Simulation summary

Q: What does DFT (r2SCAN) give for vacancy-ordered double perovskite K$_2$PdCl$_6$ [Fm$\bar{3}$m, cubic]?
A: The formation energy is -1.40 eV per atom.
As measured, it has a formation enthalpy of -277 kcal/mol.

Q: What does DFT (r2SCAN) give for K$_2$Sr$_2$Pt [P$\bar{3}$m1, trigonal]?
A: The density is 2.89 g/cm³, the energy above competing phases is 37 meV/atom, the cohesive energy is 2.58 eV/atom and the states at Fermi level is 0.51 per eV per atom.

Task: estimate the rev-vdW-DF2 result for SrAlSi [P$\bar{6}$m2, hexagonal].
Answer: volume 24.5 Å³ per atom

Task: estimate the hybrid DFT (HSE06) result for HfMo$_2$O$_8$ [P$\bar{3}$m1, trigonal].
Answer: calculated least direct gap 4.87 eV